Calculated properties

| crystal | method | ΦBn [eV] | decimal logarithm of the density of states at the middle of the band gap [per eV and cm²] | interfacial separation energy [J m-2] |
|---|---|---|---|---|
| junction with 2 atomic layers of ZnS sandwiched between Pt and Ge(110) | LDA | 0.923 | 13.70 | 1.21 |